Simulation summary

BaSrCa2I8 (Immm); PBEsol+D3(BJ); energy of mixing from SrCaI4 and BaCaI4 in the Cmmm structure 1.635 meV/atom